DFT results

At the LAK on r²SCAN geometries level, a Ga atom (bonded to 5 O; 3.98 Å from the defect) at an O vacancy holding one H (charge +1; as H on metal; the missing O was bonded to 1 Ga and 2 Zn; nearest metals Ga at 1.6 Å, Zn at 2.0 Å, Zn at 2.1 Å, Zn at 3.4 Å and Ga at 3.6 Å) in amorphous InGaZnO4 of low density (5.24 g/cm³) (remark: such values missed their lab check; a learned potential made the glass) shows a quadrupole coupling C_Q of ⁷¹Ga of 11.0 MHz.